HSE predicts that Mo5NbTa4 [P4/mmm, no. 123] has a calculated band gap of 0.00 eV.
GGA-PBEsol gives InAuSb [I4mm, no. 107] (remark: without LO-TO splitting) a top optical phonon of 117 cm-1.